Simulation summary

Task: estimate the r²SCAN, from the optical spectrum result for Sc2RuAl (Fm-3m).
Answer: conduction-electron plasma energy 4.35 eV

Task: estimate the r²SCAN, from the optical spectrum result for LiCaAg2SnBi (P-4m2).
Answer: conduction-electron plasma energy 4.09 eV

Q: What does r²SCAN+rVV10, from the optical spectrum give for Li7Cu3AlGe4 (P-43m)?
A: The conduction-electron plasma energy is 5.58 eV.

Q: What does r²SCAN, from the optical spectrum give for CsAu4 (Fmmm)?
A: The conduction-electron plasma energy is 5.32 eV.

Task: estimate the r²SCAN+rVV10, from the optical spectrum result for Cu2Ge3As2Te2 (Imm2).
Answer: conduction-electron plasma energy 1.53 eV

Task: estimate the r²SCAN, from the optical spectrum result for Ca8Mg2NiPt (P-4m2).
Answer: conduction-electron plasma energy 2.30 eV

Q: What does r²SCAN, from the optical spectrum give for KBaBi2O6 (Fm-3m)?
A: The conduction-electron plasma energy is 3.97 eV.

Q: What does r²SCAN+rVV10, from the optical spectrum give for ScZr2N3 (P63/mmc)?
A: The conduction-electron plasma energy is 4.81 eV.